| crystal | space group | method | result |
|---|---|---|---|
| Cd5Rb2As4 | Cmcm | r²SCAN+rVV10 | electron effective mass 0.04 m0 |
| Pt19Ge12 | C2 | DFT (r2SCAN) | density of states at the Fermi level 0.30 per eV per atom |
| Ag4BiSb | F-43m | DFT (r2SCAN) | reflectivity (450 nm) 57 %; reflectivity (550 nm) 67 %; reflectivity (633 nm) 69 %; reflectivity (650 nm) 69 % |
| Ag2MgBa8 | Cm | DFT (r2SCAN) | spontaneous magnetization 0.005 T; spin polarization at the Fermi level -14 % |
| SnPd14Mg | P4/mmm | DFT (r2SCAN) | C11 251 GPa; C12 104 GPa; C13 157 GPa; C33 200 GPa; C44 74.3 GPa; C66 25.1 GPa |
| ZnSr2SbAs | Cmc2_1 | r²SCAN+rVV10 | E_f -1.08 eV per atom |
| VCaF6 | P-1 | hybrid DFT (HSE06) | calculated E_gap 3.33 eV |
| RuCa6N5 | Cmcm | DFT (r2SCAN) | hydrostatic pressure coefficient of the energy gap -4.3 meV/GPa; calculated band gap volume deformation potential 0.35 eV; calculated hydrostatic deformation potential of the lowest direct gap (dE/d ln V) 0.30 eV; volume dependence of the magnetic moment, ∂ln m/∂ln V 0.16; bulk modulus (K) 81.9 GPa |
| SnPtHf | F-43m | DFT (r2SCAN) | electron effective mass 0.77 m0 |
| La3Rh3Ga2 | Cmcm | DFT (r2SCAN) | density of states at the Fermi level 0.48 per eV per atom |
| Au6LaSi2 | P4/mmm | DFT (r2SCAN) | V/N 18.8 A^3/atom |
| Sc4SeBr6 | Pbam | hybrid DFT (HSE06) | calculated E_gap 0.00 eV |